With HSE06 + spin-orbit coupling, we obtain for electrons in Li14P2O3N6 (space group P-3) a thermoelectric power at 300 K and a carrier density of 1e+18 cm⁻³ of -481 uV/K, a thermoelectric power at 300 K and a carrier density of 1e+19 cm⁻³ of -293 uV/K, a thermoelectric power at 300 K and a carrier density of 1e+20 cm⁻³ of -159 uV/K and a thermoelectric power at 300 K and a carrier density of 1e+21 cm⁻³ of -62 uV/K.